Calculated properties

MnInAlS4 (manganese indium aluminum sulfide) [No. 82]
functional: derived from Berry phases for the Born charges (r2SCAN)
mean Born dynamical charge on In: 2.84 e